Calculated properties

crystal, case, theory, remark, result
amorphous HfO2 with 6.7 OH per nm², "reaction C11H19O2* + H2O → Hthd + OH* at a full inhibitor layer of 2,2,6,6-tetramethyl-3,5-heptanedione (enol) (bound by Hthd + OH* → C11H19O2* + H2O; 1.7 per nm²), 1.19 nm² cell, gas at 10 Pa", transition-state theory on rev-vdW-DF2//r²SCAN+rVV10, r2SCAN+rVV10 missed its lab check on layers' densities and losses; crowded by its periodic images; one patch of a glass that a learned potential made, Arrhenius activation energy of the reaction from the adsorbed state (250 °C) 1.84 eV; log10 of the rate constant of the reaction from the adsorbed state in s⁻¹ (250 °C) -4.6; log10 of the reverse rate constant in s⁻¹ (250 °C) 12.3; log10 of the reaction probability per collision (250 °C) -12.6
clean W(110) surface, "tris(cyclopentadienyl)lanthanum adsorbed on a full inhibitor layer of butanethiol (bound by BuSH → C4H9S* + ½ H2; 6.1 per nm²), 1.48 nm² supercell", transition-state theory on rev-vdW-DF2//r²SCAN+rVV10, not checked against measurements; with estimated vibrations, log10 of the rate constant of molecular desorption in s⁻¹ (150 °C) 12.5